GaPO4 (I-4), (100) surface, 10.0 Å film
functional: GGA-PBE
surface energy: 0.9 J/m²